compound, system, theory, remark, result
hydrogenated amorphous silicon nitride (SiN:H) with 20% H (modelled as Si44N62H26), "reaction Si-N + HBr → Si-Br + H-N of one molecule with one Si-N bond, at one 1.74 Å bond picked as typical, with the attacked Si bonded to 4 N, and the leaving N to 3 Si at angles of 116° and 126° to the bond", PBE0-D3(BJ) on r2SCAN+rVV10 geometries, the glass is a bond-switching model, calculated band gap Eg at Γ of the pristine host (no molecule present) 6.01 eV
"H-containing amorphous SiBCN (8 at.% H, simulated as Si28B24N54C8H10)", "reaction B-C + NH3 → B-NH2 + H-C of one molecule with one B-C bond, attack on B (linked to 2 N, 1 C) with C leaving (linked to 2 B, 2 Si, at 99°/111°/118° to the breaking bond), for one representative linkage of 1.55 Å", PBE0-D3(BJ) on r2SCAN+rVV10 geometries, the glass is a bond-switching model; this glass's gap and easiest reactions may be those of defects, calculated band gap Eg at Γ of the pristine host (no molecule present) 4.09 eV; calculated Γ–Γ gap of the periodic cell at the reactant-complex geometry 4.00 eV; calculated Eg(Γ) at the transition state 4.07 eV; calculated HOMO–LUMO gap of the product cell at Γ 4.08 eV
a-SiCN:H with 39 at.% H (modeled as Si36N22C28H54), "reaction Si-N + HBr → Si-Br + H-N of one molecule with one Si-N bond, at one 1.77 Å bond picked for a low transition state, with the attacked Si bonded to 1 H, 1 N and 2 C, and the leaving N to 1 H and 2 Si at angles of 114° and 121° to the bond", PBE0-D3(BJ) on r2SCAN+rVV10 geometries, the glass is a bond-switching model, calculated band gap Eg at Γ of the pristine host (no molecule present) 5.49 eV; calculated Γ–Γ gap of the periodic cell at the reactant-complex geometry 5.47 eV; calculated HOMO–LUMO gap of the product cell at Γ 5.40 eV
HfO2 (amorphous), "reaction Hf-O + CH3OH → Hf-OCH3 + H-O of one molecule with one Hf-O bond, one scissile bond of 1.92 Å selected for a low-lying transition state, with 7 O around the target Hf and 2 Hf around the leaving O, whose other bond is at 113° to it", PBE0-D3(BJ) on r2SCAN+rVV10 geometries, a learned potential made the glass; the molecule falls apart with no barrier; the attacked bond doesn't fully break, calculated HOMO–LUMO gap of the product cell at Γ 6.43 eV